Calculated properties

| Crystal | Space group | Method | Enthalpy of formation [eV/atom] | observed |
|---|---|---|---|---|
| GaPt₂CdBa | I4̄m2, #119 | HSE06 | -0.69 | - |
| arsenic(III) sulfide | C2/m, #12 | rev-vdW-DF2 | -0.22 | As2S3 (amorphous): formation enthalpy = -66.9 kJ/mol (298.15 K) |